GaIn5Te2Se4, two-dimensional crystal by DFT (PBEsol) -> direction-averaged hole mass m_h (harmonic mean) 0.232 m0
monoclinic TiGe2O6 (space group C2) by DFT (PBEsol) (remark: doubtful) -> direction-averaged hole mass m_h (harmonic mean) 4.059 m0
YSc4Al3N8 (space group Pm) by DFT (PBEsol) -> direction-averaged hole mass m_h (harmonic mean) 0.401 m0
tetragonal ordered ZnS0.4Se0.4Te0.2 (space group I-4m2) by DFT (PBE) (remark: doubtful) -> direction-averaged hole mass m_h (harmonic mean) 0.278 m0
monoclinic Rb3Ge3BrCl2I6 (space group Cm) by PBE+D3(BJ) -> direction-averaged hole mass m_h (harmonic mean) 0.068 m0
orthorhombic ordered W0.5Mo0.5Se2 (space group Pmma), two-dimensional crystal, 4 layers thick by optB88-vdW -> direction-averaged hole mass m_h (harmonic mean) 0.956 m0
rhombohedral ScSbSe2Te (space group R3m) by PBE+D3(BJ) -> direction-averaged hole mass m_h (harmonic mean) 0.564 m0
cubic OsCa2H6 (space group Fm-3m) by DFT (PBEsol) (remark: doubtful) -> direction-averaged hole mass m_h (harmonic mean) 7.085 m0
orthorhombic ordered AlTa0.75Nb0.25O4 (space group Immm) by DFT (PBEsol) -> direction-averaged hole mass m_h (harmonic mean) 1.640 m0, ΔH_mix relative to AlNbO4 (Cmmm) and AlTaO4 (Cmmm) 0.062 meV per atom
triclinic Al3ScGa4O12 (space group P1) by DFT (PBEsol) -> direction-averaged hole mass m_h (harmonic mean) 3.746 m0, ΔH_mix relative to GaAlO3 (Cm) and GaScO3 (Cm) -9.262 meV per atom
LiNbO3-type magnesium metasilicate by DFT (PBEsol) -> direction-averaged hole mass m_h (harmonic mean) 1.759 m0, G_Hill 149.3 GPa, aggregate Young's modulus Y (VRH) 369.2 GPa, elastic stiffness constant C11 475.5 GPa, elastic stiffness constant C12 158.9 GPa [lab value: MgSiO3 (perovskite, Pnma): shear modulus = 185 GPa (298 K); MgSiO3 (phase not stated): Young's modulus = 90 GPa (ceramic)]
TlInS2 (space group I222) by mBJ -> direction-averaged hole mass m_h (harmonic mean) 0.645 m0